Calculated properties

Calculations on Mn3Li3GeAs2 (No. 189) with r2SCAN yield a mass per unit volume of 4.55 g cm⁻³, a cohesion energy of 3.17 eV per atom and a DOS at E_F of 0.26 per eV per atom.